{"compound": "Pb2SeSnTe2", "space_group": "No. 44", "system": "(1 0 0) slab, thickness t = 6.7 Å", "method": "DFT (PBE)", "remark": "doubtful: it includes the strain energy of another functional's geometry", "surface energy γ [J/m²]": 0.5}